Q: What does MS-B86bl give for OsRbF6 (R-3m, #166) (remark: doubtful)?
A: The hole effective mass (harmonic mean over directions) is 9.247 m_0.

Q: What does rev-vdW-DF2 give for TiW2O8 (P-3m1) (on the lattice of ZrW2O8)?
A: The hole effective mass (harmonic mean over directions) is 4.007 m_0.

Task: estimate the HISS result for Au3Bi3Te5Se (Cm).
Answer: hole effective mass (harmonic mean over directions) 0.303 m_0

In experiments on unstrained TiO2 (anatase, I41/amd), the hole mass is 0.8 m_e (298 K).
Task: estimate the optB88-vdW result for TiO2 (Ama2) (on the lattice of GeO2).
Answer: hole effective mass (harmonic mean over directions) 2.463 m_0

Task: estimate the r2SCAN meta-GGA result for chalcopyrite MgGeP2 ((001) biaxial strain, ε = +2%).
Answer: hole effective mass (harmonic mean over directions) 0.296 m_0, median photon energy of the optical transitions 4.640 eV, total energy per atom referenced to zero strain 4.378 meV per atom and average in-plane normal stress (+ tensile, − compressive) 1.588 GPa

Q: What does r2SCAN meta-GGA give for zinc blende BeS ((111) biaxial strain, ε = -1.5%)?
A: The hole effective mass (harmonic mean over directions) is 0.466 m_0, the total energy per atom referenced to zero strain is 5.115 meV per atom and the average in-plane normal stress (+ tensile, − compressive) is -3.768 GPa.

Q: What does r2SCAN meta-GGA give for K3Ag2AuAs2 (P2/c)?
A: The hole effective mass (harmonic mean over directions) is 0.496 m_0 and the ΔE relative to the C2/m configuration is 0.006 meV per atom.

Task: estimate the DFT (PBEsol) result for In2K3Br5 (I4/mmm, #139) ((100) biaxial strain, ε = -2.4%).
Answer: hole effective mass (harmonic mean over directions) 0.383 m_0, total energy per atom referenced to zero strain 4.010 meV per atom and average in-plane normal stress (+ tensile, − compressive) -0.767 GPa